Compound & Symmetry & System & Method & Remark & Result & experimental value \\
\hline
V₃WO₈ & Cmmm, No. 65 & +2% (001) biaxial strain & PET-OMat-S (machine-learned potential) & - & volume 11.3 Å³ per atom & - \\
ordered Zn₀.₅Cd₀.₅Sn₂O₃ & Pm, No. 6 & - & r2SCAN & - & volume 18.1 Å³ per atom & - \\
AlV₇N₂ & Fm-3m, No. 225 & - & PET-MAD-S 1.6 (machine-learned potential) & - & lowest optical phonon at the zone centre (negative if imaginary) 42.54 cm⁻¹ & - \\
Al₅AgCu₄ & P4/mmm, No. 123 & ε_[110] = +2.4%, uniaxial & HSEsol & - & theoretical band gap 0.00 eV & - \\
Ni₇Mn & Fm-3m, No. 225 & at p = 16 GPa & PBEsol & - & volume 10.0 Å³ per atom & - \\
In₂Au₄Mg & I4/mmm, No. 139 & - & PET-MAD-S 1.6 (machine-learned potential) & without LO-TO splitting & top optical phonon 211 cm⁻¹ & - \\
AlCu₄La₅ & P4/mmm, No. 123 & - & PBEsol & - & elastic constant C44 24.68 GPa; Poisson's ratio (Hill average) 0.339; longitudinal speed of sound in a polycrystal 3.554 km/s; transverse speed of sound in a polycrystal 1.754 km/s; elastic Debye temperature 204.0 K & - \\
CrBiO₃ & R3c, No. 161 & - & LAK & not the ground state & net moment 0.60 μB per atom & CrBiO3 (C2/c): saturation moment per atom = 0.01 μB (in a saturating field, approximate weak net moment of antiferromagnet, below 120 K) \\
In₂HgPt₃ & P4/mmm, No. 123 & - & LDA & - & theoretical band gap 0.00 eV & - \\
CrRaS₂ & P4/nmm, No. 129 & alternating spin-up and spin-down (110) planes & SCAN & - & net moment 0.00 μB per atom & - \\
Ni₂Pt₂Pd₃Fe₃ & Pm, No. 6 & - & r2SCAN & - & net moment 1.25 μB per atom & - \\
ZnPd₂Ca₂ & Immm, No. 71 & under +5.4% shear between [010] and [100] & HSE12 & - & density of states within about 0.2 eV of the Fermi level 0.308 states/eV per atom; energy relative to the unstrained cell 7.165 meV/atom; shear stress 1.929 GPa & - \\
ZnFeSc₄ & P4/mmm, No. 123 & - & r2SCAN-L & doubtful: the average over energy may be far from the value at the Fermi level itself, and can even change the other way & density of states within about 0.2 eV of the Fermi level 0.901 states/eV per atom & - \\
ordered FeNi₂Se₀.₅S₁.₅ & Cm, No. 8 & - & r2SCAN & - & mean distance from the Ni site to its 10 nearest neighbours 2.554 Å & - \\
ZnSr₃ & P4/mmm, No. 123 & +1% (001) biaxial strain & vdW-DF2 & - & density of states within about 0.2 eV of the Fermi level 0.986 states/eV per atom; mean Fermi velocity 3.178 10⁵ m/s; energy relative to the unstrained cell 0.748 meV/atom; mean in-plane stress, positive in tension 0.240 GPa & - \\
Ga₃Au₄Sb₃ & P3m1, No. 156 & - & PET-OMAD-S (machine-learned potential) & - & energy of formation -0.12 eV per atom & - \\
Ru₂WTiSi₄ & P2/m, No. 10 & - & mBEEF & doubtful: it includes the strain energy of another functional's geometry & energy of formation -0.39 eV per atom & - \\
CaSF6 & C2/m & - & MS2 & - & theoretical band gap 4.20 eV & - \\
Cr₂TaTiN₄ & Pmm2, No. 25 & at p = 4.5 GPa & PBEsol & doubtful & reflectance at 589 nm 53.99 %; refractive index at 589 nm 2.790; refractive index at 193 nm 2.384 & - \\
Cr₃C₂ & Cmcm, No. 63 & ε_[010] = +1.2%, uniaxial & HSE12 & - & density of states within about 0.2 eV of the Fermi level 0.333 states/eV per atom; energy relative to the unstrained cell 1.839 meV/atom; uniaxial stress, positive in tension 5.731 GPa & - \\
Pt₂VMoS₈ & P2, No. 3 & - & rev-vdW-DF2 & - & volume 18.3 Å³ per atom & - \\
CdZn5 & P-62m & - & PBEsol & - & volume 15.3 Å³ per atom & - \\
Fe₂HfO & Cmmm, No. 65 & parallel (FM) spin order & LDA & - & net moment 1.24 μB per atom & - \\
ZnSb2 & P-3m1 & - & LDA & - & theoretical band gap 0.00 eV & - \\
CuRuW & I4mm, No. 107 & -2% (110) biaxial strain & MACE-MPA-0 (machine-learned potential) & - & volume 13.4 Å³ per atom & - \\
LiHTe & Pmc2₁, No. 26 & +0.75% (100) biaxial strain & PBEsol & - & volume 22.5 Å³ per atom & - \\
Fe₃Ce₂LaGe₉ & Fmm2, No. 42 & +1.5% (001) biaxial strain & r2SCAN & - & volume 18.5 Å³ per atom & - \\
Ni₇Co₂ & P-31m, No. 162 & - & OFR2 & - & net moment 0.88 μB per atom & - \\
NiZn7 & Fm-3m & -3.6% biaxial strain in the (111) plane, other dimensions held & PBEsol & - & theoretical band gap 0.00 eV & - \\
ordered Mg₀.₂₅Zn₀.₇₅Te & P-4m2, No. 115 & - & r2SCAN & - & mean electron mass 0.13 electron masses & - \\
ordered Sn₀.₅Si₀.₅O₂ & P312, No. 149 & +1.5% (0001) biaxial strain & r2SCAN & - & lattice constant a 5.379 Å; lattice constant c 19.00 Å; density 2.941 g/cm³; mean distance to the nearest neighbour 1.760 Å; shortest distance from Si to its first shell of neighbours 1.603 Å; longest distance from Si to its first shell of neighbours 1.631 Å & - \\
Sn3P4 & P-43m & - & PBEsol & - & Poisson's ratio (Hill average) 0.224; longitudinal speed of sound in a polycrystal 4.184 km/s; transverse speed of sound in a polycrystal 2.495 km/s; elastic Debye temperature 284.3 K & - \\